Computed values

Compound	Space group	Case	Method	Remark	Result	experiment
monoclinic Pt2VO6	C2/m, #12	temperature: 300, grain: 50	r2SCAN+U	-	4-phonon to total scattering rate ratio τ_4ph⁻¹/τ_tot⁻¹ for heat-carrying modes (phonon BTE, r2SCAN+U, 300 K) 2.6 %; phonon mean free path at 50% cumulative lattice thermal conductivity at 300 K (BTE, r2SCAN+U) 197.7 nm; proportion of r2SCAN+U κ_lat remaining with grain-boundary scattering in 50 nm grains at 300 K 26 %	-
tetragonal YMg4Zr4	I4/mmm, #139	(001) facet	r2SCAN meta-GGA	-	electron work function 3.17 eV	-
orthorhombic MgIn2SnO6	Ibca, #73	temperature: 300, bands: hse06, carriers: electrons, doping: 19	AMSET (r2SCAN's bands fitted to HSE06's, with spin-orbit coupling)	-	Seebeck coefficient calculated with AMSET at 300 K and an electron concentration of 10¹⁹ cm⁻³ -120 μV K⁻¹; n-type PF_max at 300 K calculated with AMSET 3.8 μW/(cm K²); AMSET power factor at 300 K and optimal electron doping along the most favourable axis 3.9 μW/(cm K²); AMSET peak σS² along the most favourable axis divided by σS² along the least favourable axis at equal n-type doping and 300 K 1.1; ZT at optimal n-type doping (T = 300 K, assumed κL) 0.10	-
trigonal BiNi2Te3	P-3m1, #164	-	r2SCAN+rVV10	-	crystal density 8.49 g/cc; decomposition energy (negative if stable) 15 meV per atom; energy of cohesion 3.49 eV per atom; electronic DOS g(EF) 0.58 per eV per atom	-
trigonal LiCu2Bi8Sb	P3m1, #156	-	r2SCAN+rVV10	-	crystal density 9.03 g/cc; decomposition energy (negative if stable) 84 meV per atom; energy of cohesion 2.76 eV per atom; electronic DOS g(EF) 0.115 per eV per atom	-
monoclinic InV3O9	P21/m, #11	-	r2SCAN+U	-	modulus of elasticity in shear 46 GPa; Young's modulus 120 GPa	-
TcF4	I4/mmm	-	HSE06 hybrid DFT	-	calculated Eg^dir 2.69 eV; calculated band gap including spin-orbit coupling 2.64 eV	-
tetragonal SrAg2GeS4	I-42m, #121	-	r2SCAN, averaged at 300 K, over all directions	-	mean hole effective mass mh* 0.49 mₑ	-
WMoSi4	P4/mmm	-	r2SCAN meta-GGA	-	crystal density 8.11 g/cc; decomposition energy (negative if stable) 0 meV per atom; energy of cohesion 5.77 eV per atom; electronic DOS g(EF) 0.07 per eV per atom	-
BaBiCuTe3	Pnma	temperature: 300	Boltzmann equation in PET-MAD, on a structure that the potential relaxed and DFT didn't	-	proportion of lattice thermal conductivity due to interband phonon tunnelling at 300 K (Boltzmann transport, machine-learned interatomic potential) 24.67 %; fractional four-phonon scattering rate Γ4/Γ_tot of heat-carrying phonons at 300 K from the Boltzmann transport equation (BTE) using an ML interatomic potential 10.4 %; thermal-conductivity-weighted median phonon mean free path at 300 K from the BTE with a machine-learning interatomic potential 9.5 nm; κL along a at 300 K (MLIP, BTE) 0.65 W m-1 K-1; lattice thermal conductivity κb at 300 K from BTE calculations with an ML potential 1.07 W m-1 K-1; lattice thermal conductivity along the c axis at 300 K (BTE, MLIP) 0.51 W m-1 K-1	-
MnOs3Al2	P-3m1	-	r2SCAN meta-GGA	-	E_form -0.37 eV per atom	-
Tl2S	P-3m1	-	HSE06+D3	-	crystal density 8.43 g/cc; decomposition energy (negative if stable) 19 meV per atom	Tl2S (carlinite, R-3): density 8.1 g/cm³ (directly measured on natural mineral grains)
monoclinic K2GaAlSn4	Cc, #9	temperature: 600, bands: hse06, carriers: holes, doping: 19	perturbation theory (r2SCAN)	-	electronic contribution to the dielectric constant as entered in AMSET 18.8	-
Hf5Mo9N5	P4/mmm	-	r2SCAN meta-GGA	-	E_form -1.02 eV per atom	-
BaBiFeTiO6	Pmc21	-	r2SCAN+U	-	volume 13.0 Å3/atom	-
Rb5CuAs2	P63/mmc	-	r2SCAN+rVV10	-	crystal density 3.63 g/cc; decomposition energy (negative if stable) 6 meV per atom; energy of cohesion 2.22 eV per atom	-
MgBeSe2	I-42d	-	r2SCAN meta-GGA	-	calculated Eg 3.26 eV	-
rhombohedral La6IrO12	R-3, #148	(21-31) facet	r2SCAN meta-GGA	-	surface energy γ 0.79 J m⁻²	-
orthorhombic LiSnB6	Cmce, #64	-	r2SCAN+rVV10	-	crystal density 3.91 g/cc; decomposition energy (negative if stable) 105 meV per atom; energy of cohesion 5.41 eV per atom	-
trigonal ordered Zr0.8Ti0.2O	P31m, #157	gap: own, wavelength: 365, period: 100, width: 30, height: 150	r2SCAN+U, with independent particles	-	index of refraction of the film at 365 nm 2.06; extinction coefficient κ of the film at a wavelength of 365 nm 2.52	-
cubic PtSiS	P213, #198	(100) facet	r2SCAN+rVV10	-	ionization potential (IP) 5.69 eV	-
trigonal CaTiTeO6	P312, #149	(11-22) facet	r2SCAN meta-GGA	-	surface energy γ 0.99 J m⁻²	-
hexagonal SrCo2Al9	P6/mmm, #191	-	phonons alone in PBEsol, at 300 K	-	300 K mean free path of conduction electrons 25.7 nm	-
alpha-SnS	Pnma, #62	-	HSE06 hybrid DFT	-	n-type DOS effective mass md* at the HSE06 level 0.42 mₑ; HSE06 conduction-band complexity factor 2.2; me* (HSE06, lightest direction) 0.18 mₑ; maximum eigenvalue of the electron effective mass tensor at the HSE06 level 0.49 mₑ; minimum vertical separation between the two lowest conduction bands near the CBM (HSE06) 0.79 eV; assured HSE06 conduction-band complexity factor 2.2	-
ZnGe2F6	P-3	-	r2SCAN meta-GGA	-	crystal density 3.51 g/cc; decomposition energy (negative if stable) 40 meV per atom; energy of cohesion 3.93 eV per atom	-
tetragonal ZrSn2O6	P42/mnm, #136	-	r2SCAN, quasi-harmonic to first order	-	αV/3 at 300 K (r2SCAN) 3.1 10⁻⁶/K; r²SCAN mean coefficient of linear thermal expansion (CLTE) between 300 and 1000 K 4.3 10⁻⁶/K; average Grüneisen parameter at 300 K (r2SCAN) 0.73; isochoric temperature derivative of pressure at 300 K from r2SCAN 1.84 MPa/K	-
tetragonal Zr2Co2SnTe	I-42d, #122	(112) facet, no spin	r2SCAN+rVV10	may be polar	surface energy γ 1.98 J m⁻²	-
hexagonal NaH	P63/mmc, #194	-	HSE06 hybrid DFT	-	calculated Eg 4.43 eV	-
β-NbON	-	-	r2SCAN meta-GGA	-	clamped-ion permittivity ε∞ computed with the r2SCAN functional 9.39	-
hexagonal LaZnGa2AlP4O	P63mc, #186	-	GGA-PBEsol	-	bulk elastic modulus 88 GPa	-
orthorhombic NaPbBiSe3	Imm2, #44	-	HSE06 hybrid DFT	-	calculated Eg^dir 0.68 eV	-
Be4TeO7	F-43m	temperature: 300	Boltzmann equation in PET-MAD, on a structure that the potential relaxed and DFT didn't	-	proportion of lattice thermal conductivity due to interband phonon tunnelling at 300 K (Boltzmann transport, machine-learned interatomic potential) 1.00 %; fractional four-phonon scattering rate Γ4/Γ_tot of heat-carrying phonons at 300 K from the Boltzmann transport equation (BTE) using an ML interatomic potential 3.0 %; thermal-conductivity-weighted median phonon mean free path at 300 K from the BTE with a machine-learning interatomic potential 135.3 nm; κL along a at 300 K (MLIP, BTE) 66.88 W m-1 K-1; lattice thermal conductivity κb at 300 K from BTE calculations with an ML potential 66.88 W m-1 K-1; lattice thermal conductivity along the c axis at 300 K (BTE, MLIP) 66.88 W m-1 K-1	-